[HSE] TiNiSb(110) slab [F-43m], 6.2 Å thick film: calculated energy gap = 0.00 eV
[HSE] MnAl₂(010) slab [Fddd], 5.9 Å thick film: calculated energy gap = 0.00 eV
[HSE] La₂AuGe(110) slab [Fm-3m], 7.9 Å thick film: calculated energy gap = 0.00 eV
[HSE] Hf₄NbN₄(001) slab [I4/m], 9.1 Å thick film: calculated energy gap = 0.00 eV
[GGA-PBEsol] Ti₂TaW₂Mo₄(001) slab [C2/m], 13.4 Å thick film: calculated energy gap = 0.00 eV
[WC] ZrAuCu, (100) film, about 8 Å thick, with Pt for the outermost Au: calculated energy gap = 0.00 eV
[TASK] Cd₄SeTe₂S [Pm]: calculated energy gap = 1.37 eV
[r²SCAN] Mn₂Hg₅(100) slab [P4/mbm], 14.6 Å thick film: calculated energy gap = 0.00 eV
[GGA-PBEsol] MnRh3Al4 [P4/mmm]: calculated energy gap = 0.00 eV
[PBEsol+DMFT] WMn2Si [Fm-3m]: calculated energy gap = 0.00 eV
[HSE] YIr2P2 [P4/nmm], (100) surface, 6.1 Å film: calculated energy gap = 0.00 eV
[GGA-PBEsol] Sr₂ZnO₂I₂ [I4/mmm], 2D form, 1 layer thick: calculated energy gap = 1.56 eV